First-principles data

Formula	Space group	System	Method	Remark	Result
oxygen vacancy in amorphous In–Mg–Zn–O (In:Mg:Zn = 3:1:2)	-	Fermi level at the conduction band minimum, against ½O2	r2SCAN meta-GGA	a learned potential made the glass; not checked against measurements	standard deviation of the defect formation energy across sites (q = +2) 0.74 eV
ZrO$_2$(-111) (monoclinic, hydroxylated, 2.3 terminal OH + 2.3 bridging OH + 2.3 H$_2$O per nm²)	-	surface O atom (bonded to Zr, and to Si of the adsorbate; accepting an H bond from O; 0.3 Å below the adsorbate-free surface's top heavy atom) beside the adsorbed product of the step O-H* + SiH3(NiPr2) → O-SiH3* + HNiPr2, coverage 0.75 per nm²	r2SCAN+rVV10	the product may have lower forms	internuclear distance of the oxygen-zirconium bond 2.13 Å; surface–adsorbate O–Si bond length 1.62 Å; accepted H-bond length (H···acceptor, O donor) 1.64 Å
reaction Rh(CH2CHCHCH2)(Cp)* → Rh(Cp)* + CH2CHCHCH2* on Rh(100)	-	-	RPBE//rev-vdW-DF2	this method puts whole depositions too far uphill; an adsorbate's ring lies on the surface, and has nearly left its metal	energy of reaction with all species adsorbed separately -1.22 eV
tetragonal Nb$_4$N$_3$	I4/mmm, #139	Mg at the Nb position, the lowest of the inequivalent sites, rich limits set by the pure elements or spontaneous vacancies, ignoring other compounds	r2SCAN meta-GGA	not checked against measurements	solution energy of Mg under Nb-rich conditions, relative to bulk Mg 0.09 eV; solution energy of Mg under N-rich conditions, relative to bulk Mg -1.54 eV
subsurface interstitial N under the ferromagnetic Ni(111) surface	-	the most weakly bound atom of an adsorbed layer of 4.2 N atoms/nm² (2 per cell), with the others left on the surface, most stable site 2.15 to 4.3 Å deep	rev-vdW-DF2	-	N local vibrational mode (LVM) frequency, lowest of three, host frozen 567 cm^-1; middle of the three vibrational frequencies of N (host atoms fixed) 570 cm^-1; N vib. freq. (fixed host, max. of 3 modes) 586 cm^-1
Ga-Zn-O in the amorphous phase (Ga:Zn at. ratio 1:5)	-	Zn atom (bonded to 4 O at 1.92 to 2.07 Å), defect-free, quenched sample 6	r2SCAN meta-GGA	such values missed their lab check; a learned potential made the glass	QCC C_Q for Zn-67 -17.3 MHz; asymmetry parameter η of the electric field gradient tensor 0.36
amorphous mixed oxide of indium, gallium and zinc in the atomic proportions 2:1:2	-	Zn atom (with a share of the trapped electrons; neighbours O at 2.05, 2.07 and 2.13 Å; nearest metal Ga at 2.46 Å; 1.16 Å from the defect) at an O vacancy (charge 0; the missing O was bonded to 1 Ga and 3 Zn; nearest metals Zn at 1.2 Å, Ga at 1.9 Å, Zn at 2.3 Å, Zn at 2.6 Å and Zn at 3.6 Å)	LAK on r2SCAN geometries	such values missed their lab check; a learned potential made the glass	QCC C_Q for Zn-67 31.9 MHz; asymmetry parameter η of the electric field gradient tensor 0.34
clean Ir(111) surface	-	C atom (in C10H9Co2O4; bonded to 2 C and 2 Co) of reacted dicobalt hexacarbonyl tert-butylacetylene (split into C10H9Co2O4 (on Ir), 2 × CO (on Ir) and H (on Ir)), coverage 0.63 per nm²	r2SCAN ΔSCF on r2SCAN+rVV10 geometries	its lab check passed, but had no case like this; other products may be lower	C 1s core-level binding energy relative to E$_F$ (calibrated against one experimental peak) 283.38 eV
cubic diamond (C)	-	H–S defect pair (H$_{\mathrm{i}}$–S$_{\mathrm{C}}$), in its lowest form at each charge	r2SCAN meta-GGA	-	relaxation volume ΔV$_{rel}$ of the 0 charge state 10.7 Å3; minimum dE_f/dε over defect orientations for biaxial tensile strain in the (001) plane, charge state 0 -632 meV/%; (dE_f/dε_∥)_max over orientations, (001) biaxial strain, tension positive, q = 0 -493 meV/%; strain derivative of the defect formation energy for uniaxial stress along [110] (tensile strain positive), charge state 0, minimum over defect orientations -465 meV/%; maximum ∂E$_{form}$/∂ε over orientations, uniaxial tension along [110] with lateral relaxation, charge state 0 -159 meV/%
amorphous In-Ga-Zn oxide (In:Ga:Zn = 10:1:1)	-	hydroxyl's O at an O vacancy holding two H (charge +2)	r2SCAN meta-GGA	such values missed their lab check; a learned potential made the glass; some sites include a lasting rearrangement of the glass	mean absolute ¹⁷O NQCC (C_Q) of 7 oxygen sites 5.71 MHz; 7-site minimum of the magnitude of C_Q = eQV_zz/h for O-17 2.39 MHz; maximum magnitude of the ¹⁷O quadrupolar coupling constant C_Q over 7 sites 6.86 MHz; SD (1σ) of abs(C_Q) for ¹⁷O over 7 sites 1.58 MHz
Ge(100)-(2×1), with one H on each dimer atom	-	C atom (in CH3; bonded to 3 H, and to Ge of the surface) of reacted InMe3 (split into C2H6In (on Ge) and CH3 (on Ge)), coverage 0.78 per nm²	HSE06 ΔSCF on r2SCAN+rVV10 geometries	its lab check passed, but had no case like this; other products may be lower	E$_B$(C 1s) (adsorbate-free surface E$_{vac}$ = 0, calibrated to one experimental line) 289.10 eV
amorphous Ga-Zn oxide (Ga:Zn = 1:1)	-	O atom (bonded to 2 Ga and 2 Zn; 3.97 Å from the defect) at interstitial H (charge +1; as a hydroxyl; nearest metals Ga at 2.4 Å, Zn at 2.5 Å, Ga at 2.6 Å, Zn at 3.1 Å and Zn at 3.1 Å)	LAK on r2SCAN geometries	such values missed their lab check; a learned potential made the glass; includes a lasting rearrangement of the glass	¹⁷O QCC (C_Q) 2.27 MHz
glassy GeSe	-	reaction Ge-Ge + CH3OH → Ge-OCH3 + H-Ge of one molecule with one Ge-Ge bond, at one 2.72 Å bond picked as typical, with the attacked Ge bonded to 2 Se and 1 Ge, and the leaving Ge to 2 Se and 2 Ge at angles of 114°, 115° and 127° to the bond, at the transition state	r2SCAN+rVV10	a learned potential made the glass	imaginary vibrational frequency with the remaining glass atoms frozen 822 cm^-1; interatomic distance between the attacked and leaving germanium atoms 3.21 Å; Ge···O separation of the attacked centre and the guest molecule's O 2.00 Å; interatomic distance between the reacting molecule's O and the migrating H 1.32 Å; internuclear distance r from the migrating H to the leaving-group Ge 1.72 Å
a shorted capacitor of wurtzite Al0.86B0.14N (0001) between N-ended WN(0001) electrodes	-	8 cation planes thick, ordered alloy with zigzag chains of the rarer cation, NiAs-type WN strained to fit the film, abrupt single-domain model	PBEsol on r2SCAN+rVV10 geometries	the same calculation in HSE06 missed its lab check; the electrode is strained by up to 5.5%; an electrode reconstructed	n-type Schottky barrier with polarisation pointing away from the interface 3.65 eV; n-type Schottky barrier with polarisation pointing towards the interface 4.10 eV; Schottky barrier for holes Φ$_{Bp}$ (P away from the contact) 0.81 eV; p-type SBH (polarization into the interface) 0.36 eV
HfC	Fm-3m	Mn on Hf's site	PBEsol on r2SCAN geometries	not checked against measurements	solution energy of Mn relative to bulk Mn and bulk Hf 3.84 eV
Pt(CH$_3$)$_2$(cod)(g) + SiH$_2$I$_2$(g) → Pt(CH$_3$)(cod)I(g) + SiH$_2$ICH$_3$(g)	-	cod: 1,5-cyclooctadiene	transition-state theory with Eckart tunneling on ωB97M-V//ωB97X-D3(BJ)	not checked against measurements; part of the path wasn't followed, so the barrier may be higher	log₁₀ reaction probability per collision (100 °C, high-pressure limit) -19.2; log₁₀ reaction probability per collision (200 °C, high-pressure limit) -16.6; log₁₀ reaction probability per collision (300 °C, high-pressure limit) -14.9; log₁₀ reaction probability per collision (400 °C, high-pressure limit) -13.7
near-interfacial O_i defect in an a-HfO$_2$/a-InGa$_3$Zn$_2$O$_8$ stack	-	0.3 Å into the amorphous InGa3Zn2O8 from interface 1, bonded to 1 O + 2 Zn at charge +1, bonded to 2 Hf + 2 Zn at charge -2	HSE06 hybrid DFT	one site in one model; a metastable level; includes a wider rearrangement of the stack; this method missed its lab check; includes rebonding	vertical CTL (-1 → -2) referenced to the VBM of a-InGa$_3$Zn$_2$O$_8$ 3.39 eV; Franck-Condon shift in the final state of the -1 → -2 charge transition 1.86 eV; mass-weighted atomic displacement on charge capture or emission, ΔQ (-1/-2) 9.5 amu^½ Å
In-Zn-O in the amorphous phase (In:Zn at. ratio 1:1)	-	O atom (bonded to 3 In and 1 Zn; 2.61 Å from the defect) at an O vacancy (charge +2; the missing O was bonded to 4 In; nearest metals In at 2.6 Å, In at 2.7 Å, In at 2.7 Å, In at 2.8 Å and Zn at 3.4 Å)	LAK on r2SCAN geometries	such values missed their lab check; a learned potential made the glass; includes a lasting rearrangement of the glass	¹⁷O QCC (C_Q) -2.57 MHz
cubic Y$_2$O$_3$	-	Ga interstitial, in the lowest form on its migration path	DFT (PBEsol)	not checked against measurements	P$_{min}$ (q = +3, E$_F$ at VBM), lowest principal value of the elastic dipole tensor P$_{ij}$ (P > 0 for expansion) 12.6 eV; P$_2$ (principal elastic dipole components ordered P$_1$ ≤ P$_2$ ≤ P$_3$, positive = expansive), q = +3, E$_F$ = E$_{VBM}$ 14.7 eV; largest elastic dipole eigenvalue at charge +3, Fermi energy at the valence-band maximum (positive if the lattice expands) 17.6 eV
amorphous mixed oxide of indium, gallium and zinc in the atomic proportions 3:1:1	-	O atom (bonded to 2 In, 1 Ga and 1 Zn; 3.91 Å from the defect) at interstitial H (charge -1; as H on metal; nearest metals In at 1.8 Å, In at 2.3 Å, In at 2.7 Å, In at 3.0 Å and Ga at 3.2 Å)	HSE06 on r2SCAN geometries	such values missed their lab check; a learned potential made the glass; usually not the lowest form at this charge	¹⁷O QCC (C_Q) 3.29 MHz
orthorhombic TiSi	Pnma, #62	Re at the Ti position, rich limits set by the pure elements or spontaneous vacancies, ignoring other compounds	optB86b-vdW on r2SCAN geometries	not checked against measurements	solution energy of Re under Ti-rich conditions, relative to bulk Re 1.81 eV; solution energy of Re under Si-rich conditions, relative to bulk Re 0.26 eV
the aqueous cleavage of the Ge-H bond of GeH2(SiH3)-H (a cluster model of SiGe) by NH2O⁻	-	3 further explicit waters, etchant at 1 mol/L, associative path	LC-ωPBE-D3(BJ)/SMD//B3LYP-D4	this method missed its lab check; the change with temperature is unreliable; ωB97M-V's barriers for Ge and SiGe are far above those from measured etch rates	log10 of the reaction rate per bond in 1/s from the Eyring equation at 80 °C with 1 M etchant -7.4
Sn_Zn point defect close to the interface of amorphous Al$_2$O$_3$ on amorphous InGaZn$_4$O$_7$	-	0.3 Å into the amorphous Al2O3 from interface 2, at a site bonded to 3 O	HISS	one site in one model; the same calculation in HSE06 missed its lab check	E$_t$ − E$_v$ (+2/0), a-InGaZn$_4$O$_7$ 2.43 eV
Bi–K co-substituted CaTiO$_3$ perovskite, 1 Bi + 1 K on Ca sites in a 8-f.u. cell	-	lowest arrangement found, stress-free, space group Pmm2, pseudocubic axes a ≤ b ≤ c	PBEsol on r2SCAN+rVV10 geometries	not checked against measurements; functionals give different space groups	mean Born effective charge Z*$_{aa}$ of Ca 2.54 e; mean Born charge of calcium in the b direction 2.56 e; mean Z*$_{cc}$(Ca) 2.59 e; mean Born effective charge Z*$_{aa}$ of Bi 4.35 e; mean Born charge of bismuth in the b direction 4.95 e; mean Z*$_{cc}$(Bi) 4.16 e
aqueous cleavage of the Si-O bond of Si(OSi(OH)3)F2-OSi(OH)3 (a cluster model of SiO2) by acid hydrolysis with H3O⁺	-	3 further explicit waters, etchant at 1 mol/L, associative path	LC-ωPBE-D3(BJ)/SMD//B3LYP-D4	this method missed its lab check; probably too high, as the hydronium must stay beside the bond	Gibbs free energy of the third intermediate (adduct) relative to the separated reactants at 25 °C 73.1 kJ mol⁻¹; ΔG‡ of TS4 (Si–O bond scission) measured from the separated reactants at 25 °C 78.1 kJ mol⁻¹; relative free energy of the product complex (PC) at 25 °C, with the sum of the isolated reactants set to zero 54.4 kJ mol⁻¹
fluorinated α-Al$_2$O$_3$(0001) with 10.2 F/nm²	-	reaction Al(dmae)2* + F* → Al vacancy + AlF(dmae)2(g) (dmae = 2-dimethylaminoethoxide) at a top Al atom (originally bonded to 3 F and 3 O), in a rebuilt form of the surface, 1.37 nm² cell	RPBE//r2SCAN+rVV10	not checked against measurements; the surface has many rebuilt forms, and lower ones may exist	desorption energy of the etching product 2.59 eV
amorphous In-Ga oxide (In:Ga = 1:1)	-	In atom (bonded to 5 O and 1 H; to 6 O without the defect; 2.42 Å from the defect) at an O vacancy holding one H (charge -1; as H on metal; the missing O was bonded to 3 In and 1 Ga; nearest metals In at 1.6 Å, Ga at 1.7 Å, In at 2.4 Å, In at 2.4 Å and Ga at 3.6 Å)	r2SCAN meta-GGA	such values missed their lab check, which had only other elements; a learned potential made the glass; metals trap two of the electrons, and in HSE06 such forms are almost never as stable as charge +1; the sign means little, as η is near 1	¹¹⁵In quadrupolar coupling constant C_Q 212 MHz; asymmetry parameter η of the electric field gradient tensor 0.95
a bilayer of H-WSTe (Te-W-S from the bottom) on H-WSTe (S-W-Te from the bottom) in AbA CbC stacking	-	sites lettered from the bottom, anions in capitals	HSE06-D3(BJ) on r2SCAN+rVV10 geometries	not checked against measurements; sensitive to the layer spacing, which this method didn't relax	ΔE relative to AbA BaB stacking 94.33 meV per unit cell
scission of surface-bound O$_2$ to 2 surface-bound O atoms on the Hf/N termination of HfN(100)	-	-	rev-vdW-DF2	not checked against measurements	energy of reaction with all species adsorbed separately -3.00 eV
cubic Cu	Fm-3m, #225	random distribution of Re on the Cu sublattice, 2.9 per 100 lattice sites	DFT (PBEsol)	-	ρ$_{calc}$ 9.76 g/cm³; relative volume difference from the pristine crystal with the same number of sites (uncertain by 0.5 percentage points or more) 1.3 %
AlN	-	Zr–Y defect pair (Zr$_{\mathrm{Al}}$–Y$_{\mathrm{Al}}$), charge 0, spin 1/2, about Cs symmetry, nucleus: Al with 4 N at 1.87 to 1.93 Å, 3.0 Å from the atom with the most spin	HSE06 hybrid DFT	-	²⁷Al C$_Q$ -3.89 MHz; η$_Q$ 0.57; atomic spin population (Voronoi partitioning) 0.016 electrons; atomic s spin population ρ$_s$ (PAW sphere) 0.003 electrons; N$_p$↑ − N$_p$↓ in the atom's PAW sphere 0.001 electrons; d-orbital spin population in the atom's PAW sphere 0.005 electrons
cubic Ta	Im-3m, #229	H_i at the ⟨100⟩ edge dislocation, Burgers vector ⟨100⟩, line along ⟨011⟩, glide plane (011), one defect per 9.3 Å of line	DFT (PBEsol)	the same calculation in r2SCAN missed its lab check	defect–dislocation binding energy, positive for attraction 0.29 eV